Simulation summary

According to DFT-HSE06, Ca2ZnHgAs2 in Cm has a theoretical band gap of 0.99 eV.
According to DFT-HSE06, Be2Na2SbAs in #187 (superlattice with a 1 + 1 repeat) has a theoretical band gap of 1.32 eV.